Simulation summary

- surface-bound SiCl2F2 on (210)-oriented HfSi (silicon termination, axial lengths b < c < a): detailed balance with unit sticking on r2SCAN+rVV10//rev-vdW-DF2 (remark: the same calculation in rev-vdW-DF2 missed its lab check on binding energies) common logarithm of the desorption rate coefficient k_des in s⁻¹ at 200 °C 10.4, common logarithm of the desorption rate coefficient k_des in s⁻¹ at 300 °C 11.3, common logarithm of the desorption rate coefficient k_des in s⁻¹ at 400 °C 12.0
- Mo (molybdenum) (space group Im-3m), brittle cleavage along a (100) sheet of P solutes occupying Mo lattice sites, 2.52 P atoms/nm² (1 per 4 primitive surface cells), charge-neutral supercell, cleaved between atomic layers 1.58 Å apart: r2SCAN+rVV10 on r2SCAN geometries (remark: the same calculation in r2SCAN missed its lab check; r2SCAN probably overstates the clean faces' magnetism) E_seg per P atom (bulk → relaxed cleavage surface, negative values weaken cohesion) -2.26 eV, relative change in relaxed cleavage energy compared with the pristine crystal -12.2 %
- bare, unpassivated (001) surface of the C54 polymorph of TiSi2, O atom (in C3CoO3; bonded to C) of reacted Co(CO)3(NO) (split into C3CoO3 (on Si and Ti), N (on Si and Ti) and O (on Si and Ti)), adsorbed at a surface density of 0.64 × 10¹⁴ per cm²: r2SCAN ΔSCF on r2SCAN+rVV10 geometries (remark: its lab check passed, but had no case like this; the thin slab distorts; the surface is metastable, as it has a lower form; other products may be lower) O 1s binding energy (referenced to the Fermi level, calibrated to one measured line) 532.63 eV
- amorphous Al2O3 layer on beta-Ga2O3(-201), Al atom (bonded to 5 O at 1.76 to 2.04 Å; 3.2 Å from the defect's centre; 3.8 Å into the amorphous Al2O3 from the interface) at an O vacancy (charge +2; 1.9 Å into the amorphous Al2O3 from the interface) in a stack: r2SCAN ΔSCF on HSE06 geometries (remark: atoms' shifts narrowly missed their lab check; one small model of the interface; the glass has partly ordered; the frozen core made Al's shifts 12% off in test molecules) Al 2p binding energy shift relative to the average inside the defect-free amorphous Al2O3 1.18 eV
- loss of one H atom from adsorbed CHC to the Al/Ru-terminated RuAl(110) surface, leaving C2* and H*: harmonic transition-state theory on optB88-vdW//rev-vdW-DF2 (remark: the same calculation in rev-vdW-DF2 missed its lab check on barriers) log10(kf/s⁻¹) at 200 °C 1.6, log10(kf/s⁻¹) at 300 °C 3.7, log10(kf/s⁻¹) at 400 °C 5.2, log10 of the backward rate constant in site⁻¹ s⁻¹ at 300 °C and unit coverages 5.5
- protolytic elimination of HF from WH2(O)F2 + H2 to form WH3(O)F in the gas phase: ωB97X-D3(BJ) W–F bond distance (reacting bond, first reactant) 1.87 Å, Mayer bond index for the W-F bond that reacts in the first reactant 0.96, q_Hirshfeld(W) in the first reactant 0.80 e, r_H–H (reacting bond, reactant 2) 0.76 Å, Mayer bond order of the reactive hydrogen–hydrogen bond in reactant 2 1.00
- LaAlO3 with an amorphous structure, one Kr atom, guest in the most stable position of one cell, its centre 2.52 Å from the nearest atom of the empty glass, nearest guest–host pair Kr–O at 2.76 Å: r2SCAN on r2SCAN+rVV10 geometries (remark: not checked against measurements; a learned potential made the glass) solution energy (relative to the free gas, negative if bound) 1.62 eV
- gas-phase abstraction reaction of B(CH3)3 with OH to give B(CH2)(CH3)2 and H2O: CCSD(T)//ωB97X-D3(BJ) ΔrH(298 K) -94.3 kJ/mol